We ran r²SCAN+rVV10 on AgSeS5 in P-1 and found that its m*_DOS (electrons) is 3.0 mₑ, its CB effective density of states at 300 K is 1.3e+20 per cm³, its energy offset of the second conduction band from the first is 1.42 eV, its hole mass is 1.3 mₑ, its valence-band density-of-states effective mass is 3.1 mₑ and its effective density of states for holes at T = 300 K is 1.4e+20 per cm³. We ran r²SCAN+rVV10 on CsRb2InI4 in P2/m and found that its m*_DOS (electrons) is 0.82 mₑ, its CB effective density of states at 300 K is 1.9e+19 per cm³, its energy offset of the second conduction band from the first is 0.64 eV, its hole mass is 4.2 mₑ, its valence-band density-of-states effective mass is 11 mₑ and its effective density of states for holes at T = 300 K is 8.8e+20 per cm³. We ran r²SCAN+U+rVV10 on Na2Mn3I2Cl6 in R-3m and found that its m*_DOS (electrons) is 7.1 mₑ, its CB effective density of states at 300 K is 4.7e+20 per cm³, its ΔE to next CB (same spin) is 0.00 eV, its hole mass is 2.1 mₑ, its valence-band density-of-states effective mass is 3.9 mₑ and its effective density of states for holes at T = 300 K is 2e+20 per cm³. We ran r2SCAN meta-GGA on BaBeNpN3 in P-1 and found that its m*_DOS (electrons) is 0.76 mₑ, its CB effective density of states at 300 K is 1.7e+19 per cm³, its ΔE to next CB (same spin) is 0.34 eV, its separation between the spin-up and spin-down conduction band minima is 0.46 eV, its hole mass is 8.5 mₑ and its valence-band density-of-states effective mass is 6.9 mₑ. We ran r2SCAN meta-GGA on Cu2(SeO3)2·H2O in P21/c and found that its m*_DOS (electrons) is 4.1 mₑ, its CB effective density of states at 300 K is 2.1e+20 per cm³, its ΔE to next CB (same spin) is 0.00 eV, its separation between the spin-up and spin-down conduction band minima is 0.21 eV, its hole mass is 7.2 mₑ and its valence-band density-of-states effective mass is 4.7 mₑ. We ran r²SCAN+U on Ca3Fe2(SeO3)6 in R-3c and found that its m*_DOS (electrons) is 25 mₑ, its CB effective density of states at 300 K is 3.1e+21 per cm³, its ΔE to next CB (same spin) is 0.00 eV, its separation between the spin-up and spin-down conduction band minima is 0.16 eV, its hole mass is 15 mₑ and its valence-band density-of-states effective mass is 14 mₑ. When BaSrZrSnO6 in F-43m is calculated with r2SCAN meta-GGA, the m*_DOS (electrons) is 1.0 mₑ, the CB effective density of states at 300 K is 2.5e+19 per cm³, the energy offset of the second conduction band from the first is 0.06 eV, the hole mass is 2.0 mₑ, the valence-band density-of-states effective mass is 6.2 mₑ and the effective density of states for holes at T = 300 K is 3.8e+20 per cm³. We ran r²SCAN+rVV10 on Sr5TeSe4 in I4/m and found that its m*_DOS (electrons) is 0.87 mₑ, its CB effective density of states at 300 K is 2e+19 per cm³, its energy offset of the second conduction band from the first is 0.55 eV, its hole mass is 0.80 mₑ, its valence-band density-of-states effective mass is 1.6 mₑ and its effective density of states for holes at T = 300 K is 4.9e+19 per cm³. We ran r²SCAN+U on magnesium ferrite in C2/m and found that its m*_DOS (electrons) is 17 mₑ, its CB effective density of states at 300 K is 1.8e+21 per cm³, its ΔE to next CB (same spin) is 0.00 eV, its hole mass is 3.0 mₑ, its valence-band density-of-states effective mass is 5.4 mₑ and its effective density of states for holes at T = 300 K is 3.1e+20 per cm³. We ran r²SCAN+U on Ra3Fe2AmO9 in P-3m1 and found that its m*_DOS (electrons) is 13 mₑ, its CB effective density of states at 300 K is 1.2e+21 per cm³, its ΔE to next CB (same spin) is 0.78 eV, its hole mass is 35 mₑ, its valence-band density-of-states effective mass is 19 mₑ and its effective density of states for holes at T = 300 K is 2.2e+21 per cm³. When CsNpO2(CO3) in P63/mmc is calculated with r2SCAN meta-GGA, the m*_DOS (electrons) is 22 mₑ, the CB effective density of states at 300 K is 2.7e+21 per cm³, the ΔE to next CB (same spin) is 0.00 eV, the valence-band density-of-states effective mass is 27 mₑ, the effective density of states for holes at T = 300 K is 3.5e+21 per cm³ and the separation of the two highest valence bands in the VBM spin channel is 0.00 eV. We ran r²SCAN+rVV10 on LaAmI4 in C2/c and found that its m*_DOS (electrons) is 3.1 mₑ, its CB effective density of states at 300 K is 1.4e+20 per cm³, its ΔE to next CB (same spin) is 0.00 eV, its hole mass is 0.37 mₑ, its valence-band density-of-states effective mass is 2.2 mₑ and its effective density of states for holes at T = 300 K is 8.2e+19 per cm³.